r2SCAN+rVV10 predicts that an O3≡Si• dangling bond near the SiO$_2$/Si(001) interface (3.1 Å into the amorphous SiO2 from interface 1, total charge 0, reaction: Si• + HF → Si-F + H) (remark: one path at one site in one model; the products have a lower arrangement; not checked against measurements) has an energy of the final state with respect to the neutral dangling bond plus free HF of -1.32 eV.